Formula, System, Method, Remark, ¹⁷O quadrupole coupling C_Q (eQV_zz/h) [MHz]
amorphous oxide of In and Ga in the atomic ratio 1:5, "O atom (bonded to 1 In and 3 Ga; 3.78 Å from the defect) at interstitial H (charge +1; as a hydroxyl; nearest metals Ga at 2.4 Å, Ga at 2.5 Å, Ga at 2.7 Å, Ga at 2.7 Å and In at 3.5 Å)", HSE06 on r2SCAN geometries, such values missed their lab check; a learned potential made the glass; includes a lasting rearrangement of the glass, 2.68
amorphous In-Zn oxide (In:Zn = 1:5), "O atom (bonded to 1 In and 3 Zn; 3.15 Å from the defect) at interstitial H (charge -1; as a hydroxyl; nearest metals Zn at 2.3 Å, Zn at 2.5 Å, Zn at 2.5 Å, Zn at 2.5 Å and In at 2.8 Å)", LAK on r2SCAN geometries, "such values missed their lab check; a learned potential made the glass; it may ionize in a larger cell; metals trap two of the electrons, and in HSE06 such forms are almost never as stable as charge +1; includes a lasting rearrangement of the glass", 1.12
amorphous In-Zn oxide (In:Zn = 2:1), "O atom (bonded to 3 In at 2.04 to 2.11 Å), defect-free, quenched sample 8", r2SCAN with semicore states, such values missed their lab check; a learned potential made the glass, 4.49
"In-Ga-Zn oxide (amorphous, 3:2:1 metal atomic ratio)", "O atom (bonded to 4 In; 3.78 Å from the defect) at an O vacancy holding one H (charge -1; as H on metal; the missing O was bonded to 1 In, 1 Ga and 1 Zn; nearest metals In at 1.7 Å, Ga at 1.8 Å, Ga at 2.7 Å, Ga at 3.1 Å and In at 3.7 Å)", HSE06 on r2SCAN geometries, "such values missed their lab check; a learned potential made the glass; metals trap two of the electrons, and in HSE06 such forms are almost never as stable as charge +1; includes a lasting rearrangement of the glass; the sign means little, as η is near 1", 2.93